Calculated properties

Task: estimate the HSE06-D3(BJ)//r2SCAN+rVV10 result for the reaction O-H* + O-In(OH)2* → (O)2In(OH)* + H2O (condensation; following O-H* + InMe3 → O-InMe2* + CH4 and then O-InMe2* + H2O → O-InMe(OH)* + CH4 and then O-InMe(OH)* + H2O → O-In(OH)2* + CH4; the grafted In is bonded to one O and one OH of the surface) on a-SiO2 (4.1 OH/nm²) (1.45 nm² surface cell) (remark: one patch of a glass that a learned potential made).
Answer: E_LUMO − E_vac of the slab after reaction, with any gaseous byproduct removed -3.01 eV